According to GFN1-xTB (tight binding), rhombohedral ordered In0.5Ga1.5O3 (R3) (uniaxially strained by -0.75% along [0001]) has an energy relative to the unstrained cell of 0.294 meV/atom and a uniaxial stress, positive in tension of -1.120 GPa.
According to DFT (LDA), Na2HCl (R-3m) (+3% biaxial strain in the (0001) plane) has an energy relative to the unstrained cell of 4.962 meV/atom and a mean in-plane stress, positive in tension of 1.470 GPa.
According to DFT-PBE, 4H-ZnS (P63mc) (-1.5% biaxial strain in the (0001) plane) has an energy relative to the unstrained cell of 4.813 meV/atom and a mean in-plane stress, positive in tension of -2.304 GPa.
According to DFT-PBEsol, In6Sn (C2/m) (+1.5% biaxial strain in the (001) plane, other dimensions held) (remark: doubtful) has an energy relative to the unstrained cell of 3.868 meV/atom.
At the GFN1-xTB (tight binding) level, trigonal zirconium diselenide (P-3m1) (uniaxially strained by +1% along [1-100]) (remark: doubtful: it relaxed to a cell whose proportions differ from the given one's by over 8%) shows an energy relative to the unstrained cell of 0.542 meV/atom and a uniaxial stress, positive in tension of 0.702 GPa.
At the PET-OMAD-S (machine-learned potential) level, orthorhombic GeSi2 (Imm2) ((001) biaxial strain, ε = -0.8%) shows an energy relative to the unstrained cell of 1.111 meV/atom and a mean in-plane stress, positive in tension of -1.073 GPa.
According to DFT-PBEsol, orthorhombic tantalum pentoxide (Cmmm) ((100) biaxial strain, ε = +2%) has an energy relative to the unstrained cell of 16.17 meV/atom and a mean in-plane stress, positive in tension of 9.313 GPa.
According to MACE-MPA-0 (machine-learned potential), FeB-type hafnium monosilicide (uniaxial [100] strain of +2%, laterally clamped) has an energy relative to the unstrained cell of 5.269 meV/atom and a uniaxial stress, positive in tension of 4.804 GPa.
At the PET-OMat-S (machine-learned potential) level, inverse perovskite Sm3InN (uniaxially strained by +1.5% along [001]) shows an energy relative to the unstrained cell of 2.359 meV/atom and a uniaxial stress, positive in tension of 2.020 GPa.
At the DFT-r2SCAN level, InAlP2 (P-4m2) (+1% uniaxial strain along [001]) shows an energy relative to the unstrained cell of 0.544 meV/atom and a uniaxial stress, positive in tension of 0.755 GPa.
At the DFT-PBEsol level, δ-tungsten mononitride (P-6m2) ((0001) biaxial strain, ε = +1.6%) (remark: doubtful) shows an energy relative to the unstrained cell of 10.18 meV/atom.
At the EAM (force field) level, CoAl (P213) (+2.4% shear strain between [110] and [001]) shows an energy relative to the unstrained cell of 1.511 meV/atom and a shear stress of 1.833 GPa.
At the PET-OMat-S (machine-learned potential) level, monoclinic Ge8Si7C (Cm) (uniaxially strained by -2.4% along [001]) shows an energy relative to the unstrained cell of 5.164 meV/atom and a uniaxial stress, positive in tension of -3.297 GPa.
At the PET-OMat-S (machine-learned potential) level, α-cesium fluorosulfite ((001) biaxial strain, ε = -1%) shows an energy relative to the unstrained cell of 0.403 meV/atom and a mean in-plane stress, positive in tension of -0.260 GPa.
At the DFT-r2SCAN level, orthorhombic ordered Si0.375Ge0.625 (Pmm2) ((100) biaxial strain, ε = -1.5%) shows an energy relative to the unstrained cell of 6.299 meV/atom and a mean in-plane stress, positive in tension of -3.001 GPa.
According to DFT-PBEsol, In3GaP4 (P-43m) (-3% uniaxial strain along [111]) has an energy relative to the unstrained cell of 8.010 meV/atom and a uniaxial stress, positive in tension of -3.499 GPa.
At the DFT (LDA) level, monoclinic ordered Sn0.2Ge0.8Se (Cm) (biaxially strained by -3% in the (001) plane, cell otherwise fixed) shows an energy relative to the unstrained cell of 19.01 meV/atom and a mean in-plane stress, positive in tension of -4.792 GPa.
According to DFT-PBEsol, orthorhombic ordered Hf0.25Zr0.75O2 (Amm2) (biaxially strained by +1% in the (010) plane, cell otherwise fixed) has an energy relative to the unstrained cell of 2.307 meV/atom and a mean in-plane stress, positive in tension of 3.842 GPa.
According to GFN1-xTB (tight binding), rhombohedral ordered Ga0.5Al0.5P (R3m) ((0001) biaxial strain, ε = -3.6%) has an energy relative to the unstrained cell of 29.50 meV/atom and a mean in-plane stress, positive in tension of -6.394 GPa.
At the MACE-MPA-0 (machine-learned potential) level, cubic Mg4PbSiO8 (F-43m) ((111) biaxial strain, ε = +2%) shows an energy relative to the unstrained cell of 7.677 meV/atom and a mean in-plane stress, positive in tension of 5.345 GPa.
According to DFT-PBE, calcite-type scandium borate ((11-20) biaxial strain, ε = +1%) has an energy relative to the unstrained cell of 1.547 meV/atom and a mean in-plane stress, positive in tension of 2.719 GPa.
At the DFT-PBEsol level, vacancy-ordered double perovskite cesium hexachlorostannate (Fm-3m) ((001) biaxial strain, ε = +2%) shows an energy relative to the unstrained cell of 1.385 meV/atom and a mean in-plane stress, positive in tension of 0.339 GPa.
According to PET-OMAD-S (machine-learned potential), BiSn (Fm-3m) (+2% uniaxial strain along [110]) has an energy relative to the unstrained cell of 1.366 meV/atom and a uniaxial stress, positive in tension of 0.701 GPa.
At the DFT-PBEsol level, Zr2Co2In (P4/mbm) (+1.5% uniaxial strain along [100]) shows an energy relative to the unstrained cell of 1.550 meV/atom and a uniaxial stress, positive in tension of 1.877 GPa.